| formula | space group | method | result |
|---|---|---|---|
| K3TlIn2Cl6 | C2/m | r²SCAN+rVV10 | band centre from the valence band top (filled shells, In 5s) -1.87 eV; electrons per atom (filled shells, In 5p) 0.8; electrons per atom (filled shells, Cl 3p) 5.6; band centre from the valence band top (filled shells, Cl 3p) -2.22 eV |
| RaSiN2 | Cmce | r2SCAN | mean Bader basin volume (Ra) 26.9 Å³; mean Bader basin volume (Si) 3.3 Å³; mean Bader basin volume (N) 17.2 Å³ |